Computed values

[r2SCAN+rVV10] clean rutile TiO₂(110) surface, top Ti atom (originally bonded to 5 O) carrying 1 OiPr (the surface has 1 H on its O atoms), 1.15 nm² slab cell (remark: sensitive to the slab's thickness): Bader charge of the Ti atom = 2.34 e, total Bader charge of the ligands = -0.43 e, outward displacement of the Ti atom = 0.47 Å, length of the Ti atom's shortest bond to the surface = 1.97 Å, number of the Ti atom's remaining bonds to the surface = 5